amorphous indium gallium zinc oxide with an atomic ratio of In:Ga:Zn = 3:1:2, O atom (bonded to 3 In; 3.55 Å from the defect) at an O vacancy (charge 0; the missing O was bonded to 2 In and 1 Ga; nearest metals In at 1.7 Å, In at 2.3 Å, Ga at 2.4 Å, Ga at 3.1 Å and Zn at 3.5 Å)
functional: r2SCAN
remark: such values missed their lab check; a learned potential made the glass; it may ionize in a larger cell
¹⁷O NMR quadrupolar coupling parameter C_Q: 5.98 MHz
quadrupolar asymmetry parameter ηQ: 0.56

unfunctionalized Cu2O(111), ordered monolayer of the phosphonic acid C11H23O3P (R-PO(OH)2 → RPO3H* + H*, R = undec-10-enyl, H* on a surface anion), coverage 4.84 molecules nm⁻², 3 per surface cell
functional: r2SCAN+rVV10 on rev-vdW-DF2 geometries
remark: not checked against measurements; a non-stoichiometric surface may be more stable; not every molecule is bonded to the surface; protons moved, so the layer isn't quite the equation's product; includes a rearrangement of the surface
energy of reaction per attached molecule starting from the unfunctionalised substrate and the gas (negative if downhill): -2.94 eV

gas-phase reaction Ge(GeH3)Cl3 → GeCl3 + GeH3
functional: a collision-limit estimate on CCSD(T)//PBE0-D3(BJ)
remark: not checked against measurements
common logarithm of an upper bound on the high-pressure-limit rate constant in s⁻¹ at 200 °C: -13.3
common logarithm of an upper bound on the high-pressure-limit rate constant in s⁻¹ at 300 °C: -7.8
common logarithm of an upper bound on the high-pressure-limit rate constant in s⁻¹ at 400 °C: -3.9

C40 niobium digermanide, r2SCAN-relaxed structure
functional: r2SCAN+SOC + Boltzmann transport with a constant relaxation time
remark: the same calculation in r2SCAN missed its lab check on Hall coefficients for a constant mean free path
low-field ordinary Hall constant at 295 K for a field applied along the a direction (positive if hole-like): 1.69 ×10⁻¹⁰ m³/C
initial slope dρ_H/dB of the ordinary Hall resistivity at 295 K for B ∥ c (negative if electron-like): 0.598 ×10⁻¹⁰ m³/C
orientation-averaged normal Hall coefficient at 295 K (low field, negative for n-type conduction): 1.32 ×10⁻¹⁰ m³/C

(001)-(2×1) surface of Si0.75Ge0.25 strained to silicon (−1.0%), hydrogen-terminated away from the reaction site, reaction SiHCl3(g) → SiHCl2* + Cl* (dissociative adsorption) at the two atoms of one dimer (bare Si and bare Si), in-plane supercell area 2.36 nm²
functional: transition-state theory on HSE06-D3(BJ)//r2SCAN+rVV10
remark: r2SCAN+rVV10 missed its lab check on barriers; one random arrangement of the alloy
log10(k/s⁻¹) from the adsorbed state at 800 °C: 11.1
log10(k/s⁻¹) from the adsorbed state at 1000 °C: 11.2

N2H4* → 2 NH2* on Cl-precovered Rh(111) (6.0 Cl/nm²), slab cell with a surface area of 1.01 nm²
functional: harmonic transition-state theory on rev-vdW-DF2
remark: this method missed its lab check on clean surfaces' barriers; the barrier may be too low, as DFT didn't follow the whole path; any barrier to entering the layer is left out
log10 of the reactive sticking probability at 300 °C, assuming no blocking by the layer: 0.0

SiCl4/RhSi(011) (MnP-type, Si-terminated, axes b < a < c)
functional: r2SCAN+rVV10//rev-vdW-DF2
remark: the same calculation in rev-vdW-DF2 missed its lab check on binding energies
adsorption free energy in the harmonic approximation at 200 °C and 10 Pa: 0.67 eV
adsorption free energy in the harmonic approximation at 300 °C and 10 Pa: 0.90 eV
adsorption free energy in the harmonic approximation at 400 °C and 10 Pa: 1.12 eV

indium gallium zinc oxide in P2/m, indium–oxygen divacancy, Ga and Zn ordered in rows, charge 0, spin 1/2, on the In site with 6 O at a mean 2.19 Å and the O site with 3 In and 1 Zn at a mean 2.12 Å, about Cs symmetry, nucleus: In with 6 O at 2.15 to 2.21 Å, 3.82 Å from the atom with the most spin
functional: HSE06
remark: the isotropic part lacks core polarization
¹¹⁵In hyperfine A-tensor eigenvalue with the smallest absolute value: -1.37 MHz
intermediate-magnitude principal value of the ¹¹⁵In hyperfine tensor: -2.50 MHz
¹¹⁵In HFC tensor principal value of greatest magnitude: -2.57 MHz

unsupported (110) nanosheet comprising 6 cationic layers of t-Hf0.5Zr0.5O2 (P42/nmc), indexed with a = 3.6 Å, b = 3.6 Å, c = 5.2 Å, alternating Hf/Zr planes, -3% in-plane biaxial strain, unpassivated
functional: PBEsol on r2SCAN+rVV10 geometries
remark: not checked against measurements; it may have no barrier to the lower form; only metastable
surface energy per unit area (mean of both faces, relative to the equally strained crystal): 1.66 J/m^2
formation energy from unstrained monoclinic (P21/c) bulk: 609.6 meV per cation
magnitude of the vacuum-level step across the film: 0.00 eV

amorphous indium zinc oxide with an atomic In:Zn ratio of 1:1, O atom (bonded to 3 In and 1 Zn; 3.51 Å from the defect) at interstitial H (charge +1; as a hydroxyl; nearest metals In at 2.6 Å, In at 2.6 Å, In at 2.7 Å, In at 2.8 Å and In at 2.8 Å)
functional: LAK on r2SCAN geometries
remark: such values missed their lab check; a learned potential made the glass; includes a lasting rearrangement of the glass
¹⁷O NMR quadrupolar coupling parameter C_Q: 1.76 MHz

anatase TiO2 supercell of 8 formula units with 1 In and 1 Ta substituting for Ti, most stable configuration found, cell and ions fully relaxed, P-42m symmetry
functional: r2SCAN+rVV10
remark: not checked against measurements; its symmetry isn't settled
mean bond distance around Ti: 1.955 angstrom
shortest Ti bond length: 1.921 angstrom
CN_eff(Ti): 6
maximum atomic displacement of Ti relative to its ideal position: 0.12 angstrom
mean bond distance around In: 2.097 angstrom
shortest In bond length: 2.060 angstrom

Ru in P63/mmc, Ag on Ru's site
functional: r2SCAN
defect relaxation volume (216-site supercell): 3.2 Å³
shortest defect–Ru distance: 2.70 angstrom
net atomic charge of the Ag defect atom from Bader analysis: -0.12 e